Simulation summary

At the DFT-r2SCAN level, a Ga atom (bonded to 4 O; 3.25 Å from the defect) at an O vacancy holding two H (charge 0; as two H on metals; the missing O was bonded to 2 In, 1 Ga and 1 Zn; nearest metals Ga at 1.8 Å, In at 2.2 Å, In at 2.3 Å, Zn at 2.3 Å and In at 3.6 Å) in a-InGaZnO$_{4}$ model prepared by cooling at 270 K/ps (remark: such values missed their lab check; a learned potential made the glass) shows a NQCC C_Q for Ga-71 of 16.4 MHz and an electric field gradient asymmetry parameter of 0.46.
According to DFT-HSE06, the As$_{\mathrm{i}}$ defect in Al$_{7}$BN$_{8}$ [No. 8] (alloy with an ordered atomic arrangement) (remark: a lower state may be missing; a charge may not be stable; the carriers may be the host's own; the host's gap may be too narrow; this method missed its lab check) has a charge-state transition level (-2/-3) referenced to the VBM of 4.83 eV and a charge-state transition level (-2/-3) under the CBM of 0.23 eV.
According to HSE06 on r2SCAN+rVV10 geometries, NaCl-type AlN with 4.17% Zn and 4.17% Si substitution on the cation sublattice (fully relaxed Al$_{44}$Zn$_{2}$Si$_{2}$N$_{48}$ supercell, one special quasi-random structure) (remark: the same calculation in r2SCAN+rVV10 missed its lab check) has a relative energy with respect to the wurtzite phase of 352.0 meV per formula unit.
At the PBE0-D3(BJ)//ωB97X-D3(BJ) level, the gas-phase dissociative electron attachment e⁻ + GeF4(NHMe2) → GeF3(NHMe2) + F⁻ (remark: not checked against measurements) shows a thermodynamic energy threshold E$_{thr}$ at 0 K of 1.89 eV.
At the r2SCAN + Boltzmann transport with a constant mean free path level, SrHgPb [No. 186] (cell and coordinates from the r²SCAN meta-GGA) (remark: this method missed its lab check) shows an apparent carrier conc. n$_{Hall}$ at 295 K (from magnitude of avg. R$_{H}$) of 0.0818 ×10²² cm⁻³ and a Hall mobility per nm of mean free path at 295 K of 8.71 cm²/(V s).
According to HSE06//r2SCAN+rVV10, (10-10)-oriented β-Si$_{3}$N$_{4}$ whose initially bare surface has lost 2 N and gained 3 O at each of 1.5 sites per nm² (surface unit cell of 1.32 nm²) (remark: a rebuilt layer, which a real surface needn't reach) has a vacuum level shift relative to the unmodified surface, referenced to the electrostatic potential deep in the slab of -0.40 eV.
According to rev-vdW-DF2, the hydrogen-transfer step NH$_{3}$* + Me-amd* → NH$_{2}$* + HMe-amd* over Ru(0001) (HMe-amd: N,N'-dimethylacetamidine, Me-amd: N,N'-dimethylacetamidinate) has a breaking N-H bond distance at the TS of 1.48 Å, a nitrogen-hydrogen distance in the activated complex (bond being formed) of 1.16 Å, a modulus of the imaginary harmonic frequency of the transition structure on a rigid slab of 363 cm^-1, a net Bader charge on the adsorbate in the activated complex of -0.58 e and a zero-point vibrational energy correction to the forward reaction barrier of -0.11 eV.
At the rev-vdW-DF2 level, CH$_{2}$NCH* dissociation to CHNCH* + H* on the IrAl(110) surface exposing both Al and Ir (remark: this method missed its lab check) shows an energy barrier for the surface reaction from the adsorbed initial state of 0.54 eV.
According to r2SCAN+rVV10 with PBEsol's Born charges and ε∞, (Ga, P) co-doped anatase TiO$_{2}$ (1 Ga_Ti + 1 P_Ti in 16 f.u.) (most stable configuration found, cell and ions fully relaxed, P1 symmetry, ideal anatase axes (a ≤ b), single-domain response at fixed strain, T = 0 K) (remark: this method missed its lab check; the cell is polar, so this may be a frozen ferroelectric's response) has a mean static relative permittivity of 38.9, a static dielectric constant along a of 45.8, a zero-frequency dielectric constant for E ∥ b of 48.3 and a static dielectric constant along c of 22.7.
At the r2SCAN on r2SCAN+rVV10 geometries level, an N atom (bonded to N, and to Si of the surface) of intact adsorbed N2O on clean Si(100)-p(2×2) with buckled dimers (coverage 0.85 × 10¹⁴ cm⁻²) (remark: at best metastable, as a reacted form is lower; less sure, as electrons probably drifted into a level that the hole pulls down) shows a N Bader charge (core-hole state, incl. hole charge) of -0.84 e and an adsorbate Bader electron gain in the core-hole state (overstates charge transfer) of 0.47.
According to PBEsol on HSE06 geometries, the V$_{\mathrm{O}}$–V$_{\mathrm{O}}$ pair in α-quartz silica (charge -1, spin 1/2, about C2 symmetry, nucleus: Si with 2 O at 1.68 Å and 2 Si at 2.53 Å, with the most spin) has a net spin within the atom's Voronoi cell of 0.322 electrons.
At the DFT-r2SCAN level, the Si$_{\mathrm{B}}$–H$_{\mathrm{i}}$ pair in boron nitride [No. 216] (net charge 0 e) (remark: such values missed their lab check, which had only other elements) shows an initial-state B 1s core-level shift (CLS) in binding energy vs. pristine bulk, mean over 3 atoms 1.9 Å from the defect centre of 0.36 eV, an initial-state B 1s core-level shift (CLS) in binding energy vs. pristine bulk, mean over 4 atoms 2.8 Å from the defect centre of 0.06 eV and an initial-state B 1s core-level shift (CLS) in binding energy vs. pristine bulk, mean over 3 atoms 3.3 Å from the defect centre of 0.23 eV.
At the rev-vdW-DF2 level, SiH$_{3}$CH$_{3}$(ads) → SiH$_{2}$CH$_{3}$(ads) + H(ads) on Si-terminated NbSi$_{2}$(10-12) (remark: not checked against measurements) shows an energy of reaction with all species adsorbed separately of -0.69 eV.
At the transition-state theory on r2SCAN+rVV10 level, tetrakis(dimethylamido)molybdenum adsorbed on wurtzite CoO(0001) with 5.7 bridging OH per nm² (a model of cobalt's native oxide) (1.40 nm² cell, gas at 10 Pa) (remark: not checked against measurements; an electron probably moves on adsorption; includes a rearrangement of the surface) shows a log10 of the fractional coverage of physisorbed or chemisorbed intact molecules in equilibrium with the gas at 250 °C, not counting reactions of 0.0.
According to optB88-vdW//rev-vdW-DF2, CN adsorbed on Mo(321) (1.11 nm² surface supercell) has an E$_{f}$/adsorbate (mean) at 0.9 per nm², gas references CH$_{4}$, NH$_{3}$ and H$_{2}$ of 0.38 eV, an E$_{f}$/adsorbate (mean) at 2.7 per nm², gas references CH$_{4}$, NH$_{3}$ and H$_{2}$ of 0.35 eV, an E$_{f}$/adsorbate (mean) at 5.4 per nm², gas references CH$_{4}$, NH$_{3}$ and H$_{2}$ of 0.37 eV, an E$_{f}$/adsorbate (mean) at 6.3 per nm², gas references CH$_{4}$, NH$_{3}$ and H$_{2}$ of 0.51 eV, an E$_{f}$/adsorbate (mean) at 8.1 per nm², gas references CH$_{4}$, NH$_{3}$ and H$_{2}$ of 0.77 eV and an E$_{f}$/adsorbate (mean) at 9.0 per nm², gas references CH$_{4}$, NH$_{3}$ and H$_{2}$ of 0.90 eV.
According to r2SCAN+rVV10, a ferroelectric o-phase (Pca21) Hf$_{0.5}$Zr$_{0.5}$O$_{2}$ (001) layer between two grounded W (110) contacts (8 cation planes thick, ordered alloy, bcc W strained to fit the film, abrupt single-domain model, polarization counted from cubic fluorite, with 1/2 O removed and 1/2 N added for each outermost cation at its top interface, polarized toward the top interface, planes counted from the interface that the polarization points away from) (remark: not checked against measurements) has a DOS at the Fermi level in cation layer 7 of 0.0094 per eV per cation and a DOS at the Fermi level in cation layer 8 of 0.15 per eV per cation.
At the DD-RSH-CAM level, I on S's site in 2H-MoS2 [P63/mmc] (remark: this method missed its lab check) shows a charge-state transition level (+1/0) referenced to the VBM of 0.92 eV, a charge-state transition level (+1/0) under the CBM of 0.55 eV, a charge-state transition level (0/-1) referenced to the VBM of 1.34 eV and a charge-state transition level (0/-1) under the CBM of 0.12 eV.
At the PBEsol on HSE06 geometries level, an O vacancy (charge 0; 3.9 Å into the amorphous Al2O3 from the interface at the N face (000-1) of Al0.25Ga0.75N; nearest its centre are Al at 1.8 Å, Al at 2.0 Å and Al at 2.1 Å) in a stack of Al$_{2}$O$_{3}$ on (0001)-oriented Al$_{0.25}$Ga$_{0.75}$N (remark: atoms' shifts narrowly missed their lab check; one small model of the interface; the glass has partly ordered) shows an initial-state shift in the 1s binding energy of one oxygen atom caused by the defect centered 3.3 Å away of -0.04 eV, an initial-state shift in the 1s binding energy of one oxygen atom caused by the defect centered 3.4 Å away of 0.03 eV, a defect-induced initial-state O 1s binding-energy shift for one atom 3.5 Å from the defect center (lower-valued of 2 site types at that distance) of -0.06 eV and an initial-state O 1s BE shift due to the defect for the atom with the higher of 2 distinct values 3.5 Å from its center of 0.00 eV.
According to DFT-r2SCAN, aluminum nitride [No. 186] (hexagonal wurtzite, one-dimensional strain perpendicular to (10-10), lateral cell dimensions kept constant) has a true axial stress σ$_{t}$ under 1.2% tensile strain of 4.85 GPa, a true axial stress σ$_{t}$ under 3% tensile strain of 11.8 GPa, a true axial stress σ$_{t}$ under 6% tensile strain of 22.4 GPa, a true axial stress σ$_{t}$ under 9% tensile strain of 31.6 GPa, a true axial stress σ$_{t}$ under 12% tensile strain of 39.2 GPa and a true axial stress σ$_{t}$ under 15% tensile strain of 44.8 GPa.
At the PBEsol ΔSCF on r2SCAN+rVV10 geometries level, an O atom (bonded to C and Al, and to Hf of the surface) of intact adsorbed AlMe2(OiPr) on hydroxylated m-HfO$_{2}$(-111) slab with 2.3 singly coordinated and 2.3 bridge-bonded OH groups per nm² of surface (coverage 0.76 × 10¹⁴ cm⁻²) (remark: not checked against measurements) shows an O 1s CLS vs. the central O of C–O–Al in gaseous Me2AlOiPr of -0.47 eV.
According to r2SCAN+rVV10, a wurtzite-type Al$_{0.75}$Sc$_{0.25}$N(0001) capacitor with C-terminated TaC(111) electrodes at zero bias (t = 8 cation layers, ordered zigzag chains of minority cations, TaC (B1) strained to film, monodomain, abrupt interfaces, layers numbered along +P) (remark: not checked against measurements) has an out-of-plane polar cation–anion displacement in cation layer 1 of 0.44 Å, an out-of-plane polar cation–anion displacement in cation layer 2 of 0.59 Å, an out-of-plane polar cation–anion displacement in cation layer 3 of 0.57 Å, an out-of-plane polar cation–anion displacement in cation layer 4 of 0.56 Å, an out-of-plane polar cation–anion displacement in cation layer 5 of 0.56 Å and an out-of-plane polar cation–anion displacement in cation layer 6 of 0.56 Å.
According to DFT-HSE06, a stack of Si3N4 on GaN(1-100) (IF2) (remark: one small model of the interface; this method missed its lab check) has a valence band discontinuity, E$_{v}$(GaN) − E$_{v}$(amorphous Si$_{3}$N$_{4}$) of -1.02 eV and a conduction-band discontinuity ΔE$_{c}$, amorphous Si$_{3}$N$_{4}$ minus GaN of 2.25 eV.
According to r2SCAN+rVV10, the reaction Mo(CO)6 → Mo(CO)5* + CO at a full inhibitor layer of ethanethiol (bound by EtSH + OH* → C2H5S* + H2O; 4.5 per nm²), less one molecule per cell, on amorphous Al2O3 with 7.2 OH per nm² (1.11 nm² cell) (remark: not checked against measurements; one patch of a glass that a learned potential made; the slab has a lower form) has a transition-state level, with the zero of energy at the separated reactants of 0.51 eV, an activation energy E$_{a}$ referenced to the adsorbed state of 1.20 eV, a reaction energy from the separated reactants to the adsorbed products of 0.26 eV and an E(separated products) − E(separated reactants) of 0.26 eV.
At the HSE06 ΔSCF on r2SCAN+rVV10 geometries level, a surface Zr atom (bonded to 6 O; 1.4 Å below the adsorbate-free surface's top heavy atom) beside intact adsorbed acetic acid on monoclinic ZrO$_{2}$(-111) hydroxylated to 4.5 bridged OH groups/nm² (coverage 0.75 × 10¹⁴ cm⁻²) (remark: its lab check passed, but had no case like this; at best metastable, as a reacted form is lower; a bond of the surface opens; less sure for a transition metal in a compound) shows a XPS chemical shift of Zr 3d5/2 from the substrate component of 0.33 eV.
At the RPBE on rescaled r2SCAN geometries level, B trapped at a vacancy in Cu [Fm-3m] (vacancies in equilibrium, under 1 bar each of B2H6 and H2, if no compound forms) (remark: not checked against measurements) shows a log10 of the boron solubility (atoms per host atom) at 100 °C of -18.7 and a log10 of the boron solubility (atoms per host atom) at 400 °C of -7.1.
At the LAK on r2SCAN geometries level, Bi-doped Ge (Fd-3m, 3.12 at.% substitutional Bi, 1.4×10²¹ cm⁻³) (neutral dopants on a regular lattice, r2SCAN cell of the dopant-free crystal, SOC off, L valley used for the CBM) (remark: the same calculation in HSE06 missed its lab check; the sampled k-points may miss some valleys) shows a conduction-electron optical mass m$_{opt}$ of 0.215 m_e and an unscreened plasma frequency of 2.96 eV.
At the r2SCAN + T-matrix and Boltzmann transport level, the Sc$_{\mathrm{C}}$ defect in 4H-silicon carbide (4H phase, 1×10²⁰ cm⁻³ of off-center Sc_C(h) in the +1 charge state, akin to a vacancy-interstitial complex, without electron-phonon scattering, orientationally averaged) (remark: this method missed its lab check on dopants that give free carriers) shows a lattice thermal conductivity at 300 K with defect scattering from the mass difference only of 276 W/m·K.
At the DFT-PBEsol level, a symmetric Σ5 [001] tilt grain boundary on the (310) plane of CsCl-type RuAl containing Cl in place of Ru (solute concentration per unit boundary area: 1.18 nm⁻²) (remark: not checked against measurements) shows a segregation energy relative to the equivalent site in bulk RuAl (negative if bound), most stable site of -1.78 eV.
According to HSE06 on r2SCAN geometries, Si substituting for Ga at the Ga core of a 90° Shockley partial in gallium arsenide [No. 216] (Burgers vector 1/6⟨112⟩, line along ⟨110⟩, glide plane (111), core structure: glide set, with the double-period reconstruction, one defect per 16.0 Å of line) (remark: the same calculation in r2SCAN missed its lab check in Si; includes the potential of a charged line, which depends on the cell) has a binding energy to the dislocation (positive = attractive) at a Fermi level 0.45 eV above the VBM of 0.71 eV and a binding energy to the dislocation (positive = attractive) at a Fermi level 1.19 eV above the VBM of 0.71 eV.
At the ωB97M-V//ωB97X-D3(BJ) level, the entrance-channel complex for gas-phase formation of W(SiH₂Br)Br₄ from WBr₅ and SiH₂ by insertion (doublet) (remark: not checked against measurements; strong spin-orbit coupling is left out) shows a ΔH(298 K) relative to separated reactants of -127.3 kJ/mol.
At the B2GP-PLYP-D3(BJ)//ωB97X-D3(BJ) level, the gas-phase dissociation CoI(CO)3 → CoI(CO)2 + CO (remark: not checked against measurements; a ground state's spin is unsure) shows a BDE at 0 K of 1.11 eV.
According to r2SCAN+rVV10, wurtzite-structure GaN with 16.7% of its cation sites occupied by Y ((0001)-oriented film at +1% biaxial strain, single Ga$_{40}$Y$_{8}$N$_{48}$ special quasirandom structure) (remark: not checked against measurements) has a kt² of 7.4 %.